the gas-phase reaction Ir(Me-amd)(CO)2 → Ir(Me-amd)(CO) + CO (Me-amd: N,N'-dimethylacetamidinato) was studied in a collision-limit estimate on ωB97M(2)//PBE0-D3(BJ) (remark: not checked against measurements), where its upper-bound log10 k(p→∞) at 200 °C, with k in s⁻¹ equals -12.6, its upper-bound log10 k(p→∞) at 300 °C, with k in s⁻¹ equals -7.1 and its upper-bound log10 k(p→∞) at 400 °C, with k in s⁻¹ equals -3.3.

Within a collision-limit estimate on PBE0-D3(BJ), the gas-phase reaction SiH2(NHtBu)2 → SiH2(NHtBu) + NHtBu (remark: not checked against measurements) is found to have an upper-bound log10 k(p→∞) at 200 °C, with k in s⁻¹ of -23.0, an upper-bound log10 k(p→∞) at 300 °C, with k in s⁻¹ of -15.3 and an upper-bound log10 k(p→∞) at 400 °C, with k in s⁻¹ of -9.9.

Within a collision-limit estimate on r2SCAN-D4//PBE0-D3(BJ), the gas-phase reaction Ru(iPr-amd)2(CO)2 → Ru(iPr-amd)2(CO) + CO (iPr-amd: N,N'-diisopropylacetamidinato) (remark: not checked against measurements) is found to have an upper-bound log10 k(p→∞) at 200 °C, with k in s⁻¹ of -5.1, an upper-bound log10 k(p→∞) at 300 °C, with k in s⁻¹ of -0.9 and an upper-bound log10 k(p→∞) at 400 °C, with k in s⁻¹ of 2.1.

Within a collision-limit estimate on ωB97M-V//PBE0-D3(BJ), the gas-phase reaction CdCl → Cd + Cl (remark: not checked against measurements; unsure, as CCSD(T) disagrees) is found to have an upper-bound log10 k(p→∞) at 200 °C, with k in s⁻¹ of -7.9, an upper-bound log10 k(p→∞) at 300 °C, with k in s⁻¹ of -4.1 and an upper-bound log10 k(p→∞) at 400 °C, with k in s⁻¹ of -1.4.

Within a collision-limit estimate on PBE0-D3(BJ), the gas-phase reaction SiBr → Si + Br (remark: not checked against measurements) is found to have an upper-bound log10 k(p→∞) at 200 °C, with k in s⁻¹ of -25.7, an upper-bound log10 k(p→∞) at 300 °C, with k in s⁻¹ of -18.6 and an upper-bound log10 k(p→∞) at 400 °C, with k in s⁻¹ of -13.7.

the gas-phase reaction SnMe2F2 → SnMe2F + F was studied in a collision-limit estimate on CCSD(T)//PBE0-D3(BJ) (remark: not checked against measurements), where its upper-bound log10 k(p→∞) at 200 °C, with k in s⁻¹ equals -38.6, its upper-bound log10 k(p→∞) at 300 °C, with k in s⁻¹ equals -28.8 and its upper-bound log10 k(p→∞) at 400 °C, with k in s⁻¹ equals -22.0.

the gas-phase reaction WF5(hmds) → WF5 + hmds (hmds: bis(trimethylsilyl)amido) was studied in a collision-limit estimate on ωB97M-V//PBE0-D3(BJ) (remark: not checked against measurements; unsure, as CCSD(T) disagrees), where its upper-bound log10 k(p→∞) at 200 °C, with k in s⁻¹ equals -15.0, its upper-bound log10 k(p→∞) at 300 °C, with k in s⁻¹ equals -8.5 and its upper-bound log10 k(p→∞) at 400 °C, with k in s⁻¹ equals -4.0.

the gas-phase reaction SiF3(dmae) → SiF3 + dmae (dmae: 2-dimethylaminoethoxo) was studied in a collision-limit estimate on PBE0-D3(BJ) (remark: not checked against measurements), where its upper-bound log10 k(p→∞) at 200 °C, with k in s⁻¹ equals -34.8, its upper-bound log10 k(p→∞) at 300 °C, with k in s⁻¹ equals -25.1 and its upper-bound log10 k(p→∞) at 400 °C, with k in s⁻¹ equals -18.3.

Within a collision-limit estimate on PBE0-D3(BJ), the gas-phase reaction WF4Cl2 → WF3Cl2 + F (remark: not checked against measurements) is found to have an upper-bound log10 k(p→∞) at 200 °C, with k in s⁻¹ of -27.3, an upper-bound log10 k(p→∞) at 300 °C, with k in s⁻¹ of -19.3 and an upper-bound log10 k(p→∞) at 400 °C, with k in s⁻¹ of -13.7.

the gas-phase reaction BMe2(SiH3) → BMe(SiH3) + Me was studied in a collision-limit estimate on r2SCAN-D4//PBE0-D3(BJ) (remark: not checked against measurements), where its upper-bound log10 k(p→∞) at 200 °C, with k in s⁻¹ equals -24.6, its upper-bound log10 k(p→∞) at 300 °C, with k in s⁻¹ equals -17.1 and its upper-bound log10 k(p→∞) at 400 °C, with k in s⁻¹ equals -11.9.

the gas-phase reaction PMe2(OH) → PMe2 + OH was studied in a collision-limit estimate on r2SCAN-D4//PBE0-D3(BJ) (remark: not checked against measurements), where its upper-bound log10 k(p→∞) at 200 °C, with k in s⁻¹ equals -24.3, its upper-bound log10 k(p→∞) at 300 °C, with k in s⁻¹ equals -16.9 and its upper-bound log10 k(p→∞) at 400 °C, with k in s⁻¹ equals -11.7.

the gas-phase reaction Ti(NEtMe)(OMe)3 → Ti(OMe)3 + NEtMe was studied in a collision-limit estimate on PBE0-D3(BJ) (remark: not checked against measurements), where its upper-bound log10 k(p→∞) at 200 °C, with k in s⁻¹ equals -9.2, its upper-bound log10 k(p→∞) at 300 °C, with k in s⁻¹ equals -3.9 and its upper-bound log10 k(p→∞) at 400 °C, with k in s⁻¹ equals -0.1.

Within a collision-limit estimate on CCSD(T)//PBE0-D3(BJ), the gas-phase reaction IrCp(CO)(SMe2) → IrCp(SMe2) + CO (remark: not checked against measurements; a ground state's spin is unsure) is found to have an upper-bound log10 k(p→∞) at 200 °C, with k in s⁻¹ of -11.5, an upper-bound log10 k(p→∞) at 300 °C, with k in s⁻¹ of -6.2 and an upper-bound log10 k(p→∞) at 400 °C, with k in s⁻¹ of -2.5.

the gas-phase reaction SnMe3(OSiH3) → SnMe2(OSiH3) + Me was studied in a collision-limit estimate on CCSD(T)//PBE0-D3(BJ) (remark: not checked against measurements), where its upper-bound log10 k(p→∞) at 200 °C, with k in s⁻¹ equals -14.2, its upper-bound log10 k(p→∞) at 300 °C, with k in s⁻¹ equals -8.6 and its upper-bound log10 k(p→∞) at 400 °C, with k in s⁻¹ equals -4.6.

the gas-phase reaction AlH2(OtBu) → AlH2 + OtBu was studied in a collision-limit estimate on PBE0-D3(BJ) (remark: not checked against measurements), where its upper-bound log10 k(p→∞) at 200 °C, with k in s⁻¹ equals -32.4, its upper-bound log10 k(p→∞) at 300 °C, with k in s⁻¹ equals -23.5 and its upper-bound log10 k(p→∞) at 400 °C, with k in s⁻¹ equals -17.3.

Within a collision-limit estimate on ωB97M-V//PBE0-D3(BJ), the gas-phase reaction Ga(NMe2)2 → Ga(NMe2) + NMe2 (remark: not checked against measurements) is found to have an upper-bound log10 k(p→∞) at 200 °C, with k in s⁻¹ of 8.1, an upper-bound log10 k(p→∞) at 300 °C, with k in s⁻¹ of 9.9 and an upper-bound log10 k(p→∞) at 400 °C, with k in s⁻¹ of 11.2.

the gas-phase reaction SbCl3(SMe2) → SbCl3 + Me2S was studied in a collision-limit estimate on ωB97M-V//PBE0-D3(BJ) (remark: not checked against measurements; at the collision or kT/h limit), where its upper-bound log10 k(p→∞) at 200 °C, with k in s⁻¹ equals 13.0.

Within a collision-limit estimate on CCSD(T)//PBE0-D3(BJ), the gas-phase reaction LaCl2(NH2) → LaCl2 + NH2 (remark: not checked against measurements) is found to have an upper-bound log10 k(p→∞) at 200 °C, with k in s⁻¹ of -27.7, an upper-bound log10 k(p→∞) at 300 °C, with k in s⁻¹ of -19.8 and an upper-bound log10 k(p→∞) at 400 °C, with k in s⁻¹ of -14.3.

Within a collision-limit estimate on ωB97M-V//PBE0-D3(BJ), the gas-phase reaction AlMe2(OSiH3) → AlMe2 + OSiH3 (remark: not checked against measurements) is found to have an upper-bound log10 k(p→∞) at 200 °C, with k in s⁻¹ of -46.5, an upper-bound log10 k(p→∞) at 300 °C, with k in s⁻¹ of -35.3 and an upper-bound log10 k(p→∞) at 400 °C, with k in s⁻¹ of -27.4.

Within a collision-limit estimate on r2SCAN-D4//PBE0-D3(BJ), the gas-phase reaction BiCl → Bi + Cl (remark: not checked against measurements; spin-orbit coupling is treated only roughly) is found to have an upper-bound log10 k(p→∞) at 200 °C, with k in s⁻¹ of -18.5, an upper-bound log10 k(p→∞) at 300 °C, with k in s⁻¹ of -12.6 and an upper-bound log10 k(p→∞) at 400 °C, with k in s⁻¹ of -8.6.

the gas-phase reaction SiCl(NH2)3 → Si(NH2)3 + Cl was studied in a collision-limit estimate on CCSD(T)//PBE0-D3(BJ) (remark: not checked against measurements), where its upper-bound log10 k(p→∞) at 200 °C, with k in s⁻¹ equals -37.3, its upper-bound log10 k(p→∞) at 300 °C, with k in s⁻¹ equals -27.8 and its upper-bound log10 k(p→∞) at 400 °C, with k in s⁻¹ equals -21.2.

Within a collision-limit estimate on PBE0-D3(BJ), the gas-phase reaction Cu(mmp) → Cu + mmp (mmp: 1-methoxy-2-methyl-2-propoxo) (remark: not checked against measurements) is found to have an upper-bound log10 k(p→∞) at 200 °C, with k in s⁻¹ of -10.8, an upper-bound log10 k(p→∞) at 300 °C, with k in s⁻¹ of -6.0 and an upper-bound log10 k(p→∞) at 400 °C, with k in s⁻¹ of -2.6.

the gas-phase reaction TaO(NMe2)3 → TaO(NMe2)2 + NMe2 was studied in a collision-limit estimate on ωB97M-V//PBE0-D3(BJ) (remark: not checked against measurements), where its upper-bound log10 k(p→∞) at 200 °C, with k in s⁻¹ equals -21.8, its upper-bound log10 k(p→∞) at 300 °C, with k in s⁻¹ equals -14.5 and its upper-bound log10 k(p→∞) at 400 °C, with k in s⁻¹ equals -9.4.

the gas-phase reaction NbI5 → NbI4 + I was studied in a collision-limit estimate on ωB97M(2)//PBE0-D3(BJ) (remark: not checked against measurements), where its upper-bound log10 k(p→∞) at 200 °C, with k in s⁻¹ equals 1.8, its upper-bound log10 k(p→∞) at 300 °C, with k in s⁻¹ equals 4.4 and its upper-bound log10 k(p→∞) at 400 °C, with k in s⁻¹ equals 6.3.

the gas-phase reaction WCl3(OH)3 → WCl3(OH)2 + OH was studied in a collision-limit estimate on ωB97M-V//PBE0-D3(BJ) (remark: not checked against measurements), where its upper-bound log10 k(p→∞) at 200 °C, with k in s⁻¹ equals -11.9, its upper-bound log10 k(p→∞) at 300 °C, with k in s⁻¹ equals -6.6 and its upper-bound log10 k(p→∞) at 400 °C, with k in s⁻¹ equals -2.9.

Within a collision-limit estimate on ωB97M(2)//PBE0-D3(BJ), the gas-phase reaction AlEt3(OMe2) → AlEt3 + Me2O (remark: not checked against measurements) is found to have an upper-bound log10 k(p→∞) at 200 °C, with k in s⁻¹ of 8.9, an upper-bound log10 k(p→∞) at 300 °C, with k in s⁻¹ of 10.4 and an upper-bound log10 k(p→∞) at 400 °C, with k in s⁻¹ of 11.5.

Within a collision-limit estimate on CCSD(T)//PBE0-D3(BJ), the gas-phase reaction ScCl2(NMe2) → ScCl2 + NMe2 (remark: not checked against measurements) is found to have an upper-bound log10 k(p→∞) at 200 °C, with k in s⁻¹ of -23.5, an upper-bound log10 k(p→∞) at 300 °C, with k in s⁻¹ of -16.1 and an upper-bound log10 k(p→∞) at 400 °C, with k in s⁻¹ of -10.8.

Within a collision-limit estimate on ωB97M-V//PBE0-D3(BJ), the gas-phase reaction CdMe → Cd + Me (remark: not checked against measurements) is found to have an upper-bound log10 k(p→∞) at 200 °C, with k in s⁻¹ of 9.5, an upper-bound log10 k(p→∞) at 300 °C, with k in s⁻¹ of 10.5 and an upper-bound log10 k(p→∞) at 400 °C, with k in s⁻¹ of 11.2.

Within a collision-limit estimate on ωB97M(2)//PBE0-D3(BJ), the gas-phase reaction V(NtBu)(NH2)3 → V(NtBu)(NH2)2 + NH2 (remark: not checked against measurements) is found to have an upper-bound log10 k(p→∞) at 200 °C, with k in s⁻¹ of -18.1, an upper-bound log10 k(p→∞) at 300 °C, with k in s⁻¹ of -11.7 and an upper-bound log10 k(p→∞) at 400 °C, with k in s⁻¹ of -7.1.

the gas-phase reaction BH3(PH3) → BH3 + PH3 was studied in a collision-limit estimate on PBE0-D3(BJ) (remark: not checked against measurements), where its upper-bound log10 k(p→∞) at 200 °C, with k in s⁻¹ equals 4.3, its upper-bound log10 k(p→∞) at 300 °C, with k in s⁻¹ equals 6.5 and its upper-bound log10 k(p→∞) at 400 °C, with k in s⁻¹ equals 8.0.

Within a collision-limit estimate on PBE0-D3(BJ), the gas-phase reaction Zn(C5Me5)2 → Zn(C5Me5) + C5Me5 (remark: not checked against measurements) is found to have an upper-bound log10 k(p→∞) at 200 °C, with k in s⁻¹ of -4.0, an upper-bound log10 k(p→∞) at 300 °C, with k in s⁻¹ of 0.3 and an upper-bound log10 k(p→∞) at 400 °C, with k in s⁻¹ of 3.3.

the gas-phase reaction Ru(CO)3(tBu-dad) → Ru(CO)2(tBu-dad) + CO (tBu-dad: 1,4-di-tert-butyl-1,4-diazabutadiene) was studied in a collision-limit estimate on ωB97M(2)//PBE0-D3(BJ) (remark: not checked against measurements; the functionals disagree widely; a ground state's spin is unsure), where its upper-bound log10 k(p→∞) at 200 °C, with k in s⁻¹ equals -0.5, its upper-bound log10 k(p→∞) at 300 °C, with k in s⁻¹ equals 2.8 and its upper-bound log10 k(p→∞) at 400 °C, with k in s⁻¹ equals 5.1.